DFT results

Task: estimate the r2SCAN meta-GGA result for HSZr (space group P4/nmm).
Answer: net spin moment 0.00 μB/atom

Task: estimate the r2SCAN+rVV10 result for a neutral S vacancy in Ba4Sr12LaAsS16 (space group P-1) (S-rich).
Answer: formation energy 5.30 eV

Task: estimate the r2SCAN meta-GGA result for B5V2 (space group P6/mmm).
Answer: density 4.83 g/cm3, formation energy with respect to competing phases 52 meV per atom, cohesion energy 6.34 eV per atom and DOS at EF 0.37 per eV per atom

Q: What does r2SCAN+rVV10 give for CaCu2Se4Si (space group I-42m)?
A: The density is 4.69 g/cm3, the formation energy with respect to competing phases is 70 meV per atom and the cohesion energy is 4.05 eV per atom.

Task: estimate the r2SCAN+D4 result for Bi3Br7S(01-12) surface (space group P3m1).
Answer: specific surface energy 0.17 J m⁻²

Q: What does r2SCAN meta-GGA give for GeNbTh (space group P4/nmm)?
A: The mean atomic volume is 22.8 Å^3/atom.

Q: What does r2SCAN meta-GGA give for Ti6AgAu (space group Pm-3)?
A: The density is 7.39 g/cm3, the formation energy with respect to competing phases is 31 meV per atom and the DOS at EF is 0.93 per eV per atom.

Task: estimate the band alignment in G0W0 (on r2SCAN's bands) result for cadmium metaarsenate(10-11) surface (space group P-31m).
Answer: G0W0 ionization potential 9.88 eV and E_vac − E_CBM (G_0W_0) 4.96 eV

Q: What does r2SCAN meta-GGA give for HoPd3S4 (space group Pm-3n)?
A: The enthalpy of formation is -1.04 eV per atom.

Task: estimate the r2SCAN meta-GGA result for CsGaSe2 (space group I-42d).
Answer: enthalpy of formation -1.09 eV per atom

Task: estimate the r2SCAN meta-GGA result for TiMnCoNiSb2 (space group R3m).
Answer: density 7.56 g/cm3, formation energy with respect to competing phases 46 meV per atom, cohesion energy 4.20 eV per atom and DOS at EF 0.31 per eV per atom

Q: What does r2SCAN meta-GGA give for the (111) surface of Ni3Cu (space group Pm-3m)?
A: The Ead of F using r²SCAN is -0.50 eV.

Q: What does r2SCAN meta-GGA give for Cu3Er8Os5 (space group Pmm2)?
A: The enthalpy of formation is -0.25 eV per atom.

Q: What does r2SCAN meta-GGA give for AsCaGaMgSi (space group P3m1)?
A: The calculated band-gap energy is 0.66 eV.

Q: What does r2SCAN meta-GGA give for MnGe (space group P213)?
A: The G is 58 GPa and the Young modulus is 138 GPa.

Task: estimate the HSE06 hybrid DFT result for SnSr2 (space group Pnma).
Answer: calculated band-gap energy 0.54 eV

Q: What does r2SCAN meta-GGA give for CsPt3O6 (space group Cmcm)?
A: The net spin moment is 0.00 μB/atom.

Task: estimate the r2SCAN+U result for La10O21Zn6 (space group Pm).
Answer: enthalpy of formation -3.01 eV per atom

Q: What does r2SCAN+rVV10, without spin-orbit coupling, averaged at 300 K, over all directions give for gallium(III) sulfide (space group Imm2)?
A: The average hole effective mass is 1.21 m_e.

Q: What does r2SCAN meta-GGA give for Ga2Pt3Si4(101) surface (space group Pmmn)?
A: The specific surface energy is 1.01 J m⁻².

Q: What does r2SCAN meta-GGA give for Au2Ta9 (space group P4/nmm)?
A: The enthalpy of formation is -0.05 eV per atom.

Task: estimate the r2SCAN+rVV10 result for K4IrCuSn9 (space group I4mm).
Answer: enthalpy of formation -0.19 eV per atom

Q: What does r2SCAN meta-GGA give for Co2Ir3(112) surface (space group C2/m)?
A: The electron work function is 5.23 eV.

Q: What does r2SCAN+rVV10 give for AlSbTe3 (space group R3m)?
A: The mean atomic volume is 33.2 Å^3/atom.